Computed values

rhombohedral BaPbS<sub>2</sub> (space group R-3m), ε_[11-20] = -3%, uniaxial
functional: DFT-PBEsol
calculated band gap: 1.72 eV